First-principles data

DFT (r2SCAN) gives an O atom (neighbours Ga at 1.87 Å (which has 3 O), Ga at 1.88 Å (4 O), In at 2.08 Å (4 O); 3.0 Å from the defect) at an O vacancy holding one H (charge 0; as H on metal; the missing O was bonded to 2 Ga and 1 Zn; nearest metals Ga at 1.5 Å, Zn at 2.0 Å, In at 3.0 Å, Zn at 3.2 Å and Zn at 3.3 Å) in amorphous In-Ga-Zn-O (In:Ga:Zn = 1:1:2) (remark: not checked against measurements; a learned potential made the glass; this form is never the stable one in HSE06) an A_iso(¹⁷O) of -84.0 MHz, a principal ¹⁷O hyperfine coupling constant of smallest magnitude of -75.0 MHz, an oxygen-17 principal hyperfine parameter A of intermediate magnitude of -76.0 MHz and a ¹⁷O hyperfine coupling Azz (largest-magnitude principal value) of -102 MHz.

DFT (r2SCAN) gives an O atom (neighbours Zn at 1.96 Å (which has 4 O), In at 2.06 Å (3 O), In at 2.06 Å (4 O); 4.24 Å from the defect) at an O vacancy holding one H (charge 0; as H on metal; the missing O was bonded to 1 Ga and 2 Zn; nearest metals Ga at 1.9 Å, Zn at 2.0 Å, Zn at 2.3 Å, In at 2.8 Å and Zn at 3.5 Å) in amorphous In-Ga-Zn-O (In:Ga:Zn = 1:1:4) (remark: not checked against measurements; a learned potential made the glass; it may ionize in a larger cell; this form is never the stable one in HSE06) an A_iso(¹⁷O) of -64.0 MHz, a principal ¹⁷O hyperfine coupling constant of smallest magnitude of -46.0 MHz, an oxygen-17 principal hyperfine parameter A of intermediate magnitude of -46.0 MHz and a ¹⁷O hyperfine coupling Azz (largest-magnitude principal value) of -102 MHz.